Compound; Space group; System; Theory; Remark; Result
(001)-oriented orthorhombic CsBeF₃ surface; #19; 6.5 Å thick film; HSE; doubtful: it includes the strain energy of another functional's geometry; surface energy 0.11 J/m²
Ga₂S₂Te; -; Bi_Te center in a sheet, 1-in-12 replacement; rev-vdW-DF2; -; density of states within about 0.4 eV of the Fermi level 0.236 states/eV per atom